Zr2MnZn in P4/mmm, no. 123 / DFT-LDA / volume 16.2 Å³/atom
CdBiAsO5 in P-1, no. 2, under biaxial strain of +3% in the (001) plane / hybrid DFT (HSE06) / calculated smallest direct gap 4.566 eV
B5AlP5As in P3m1, no. 156, under uniaxial strain of -3% in the [11-20] direction / DFT (r2SCAN) / density of states within about 0.4 eV of the Fermi level 0.101 states/eV per atom / energy relative to the unstrained cell 11.87 meV/atom / uniaxial stress, positive in tension -9.594 GPa
SrNiCuSi in R3m, no. 160 / SevenNet-l3i5 (machine-learned potential) / elastic constant C44 15.75 GPa / Poisson's ratio (Hill average) 0.311 / longitudinal speed of sound in a polycrystal 4.413 km/s / transverse speed of sound in a polycrystal 2.309 km/s / elastic Debye temperature 287.9 K
C18H16N2O4 in P-1, no. 2, at a pressure of 4.5 GPa / HSE06+D3(BJ) / calculated smallest direct gap 3.271 eV / hole mass (harmonic mean over directions) 2.563 m_e
MgZnBiSbN4 in Pc, +1% biaxial strain in the (001) plane / PET-OMat-S (machine-learned potential) / volume 15.3 Å³/atom
CsAlCl2Br2 in R3m / HSE06@PBE / calculated band gap 1.80 eV
Sc4CoCu2Ga in R-3m, no. 166, under biaxial strain of -2.4% in the (10-10) plane / DFT (PBEsol) / density of states within about 0.2 eV of the Fermi level 0.620 states/eV per atom / energy relative to the unstrained cell 10.56 meV/atom / mean in-plane stress, positive in tension -4.319 GPa